Q: What does HSE06 give for Tl₃BS₃ (#11)?
A: The computed bandgap energy is 1.50 eV.